{"compound": "clean copper (100) surface", "system": "ordered monolayer of the thiol C12H26S (R-SH → RS* + ½ H2, R = dodecyl), 3.94 molecules per nm², 1 per cell", "method": "optB88-vdW on rev-vdW-DF2 geometries", "remark": "not checked against measurements; noisy by about 0.05 eV", "substrate workfunction (WF) before SAM deposition [eV]": 4.84}